Simulation summary

hydrogenated a-SiC containing 42 atom % H (Si40C44H60 supercell), reaction Si-H + CH3OH → Si-OCH3 + H2 of one molecule with one Si-H bond, at one 1.48 Å bond picked as typical, with the attacked Si bonded to 1 H, 1 C and 2 Si, and the leaving H to 1 Si, before the molecule comes by r2SCAN+rVV10 (remark: the glass is a bond-switching model) → Bader atomic charge Q of the attacked silicon centre 1.09 e, partial charge (Bader) on the leaving H -0.66 e